{"formula": "tantalum trialuminide (TaAl3)", "sg": "I4/mmm", "case": "D0₂₂ lattice compressed along [110] under uniaxial stress, transverse and shear stresses relaxed", "xc": "r2SCAN", "remark": "past the first instability in r2SCAN", "stiffness of the softest long-wavelength acoustic mode at 14% compressive strain [GPa]": 21.7, "stiffness of the softest long-wavelength acoustic mode at 16% compressive strain [GPa]": 3.0, "stiffness of the softest long-wavelength acoustic mode at 18% compressive strain [GPa]": -18.0, "stiffness of the softest long-wavelength acoustic mode at 20% compressive strain [GPa]": -43.9, "stiffness of the softest long-wavelength acoustic mode at 30% compressive strain [GPa]": -259.2}
{"formula": "platinum cobalt oxide (PtCoO2)", "sg": "R-3m", "case": "delafossite structure, in shear on (0001) along [01-10], other stresses relaxed", "xc": "r2SCAN", "stiffness of the softest long-wavelength acoustic mode at a shear strain of 35% [GPa]": 41.2}
{"formula": "silicon (Si)", "sg": "P63/mmc", "case": "hexagonal-diamond structure, in tension along [0001], other stresses relaxed", "xc": "r2SCAN", "stiffness of the softest long-wavelength acoustic mode at a tensile strain of 15% [GPa]": 32.1}
{"formula": "Al1 Mo3", "sg": "Pm-3n", "case": "Cr3Si-type, uniaxial tension along [111], other stress components relaxed", "xc": "r2SCAN", "stiffness of the softest long-wavelength acoustic mode at a tensile strain of 20% [GPa]": 21.9}